r2SCAN+rVV10 predicts that the reaction Mo(cht)(CO)3 → Mo(cht)(CO)2* + CO* (Mo(cht)(CO)3 = tricarbonyl(cycloheptatriene)molybdenum) on bare Pt(111) (1.07 nm² cell) (remark: its electronic state is in doubt) has a Mo–C separation at the saddle point for the bond that breaks of 2.85 Å and a TS imaginary frequency (lower bound) of 158 cm^-1.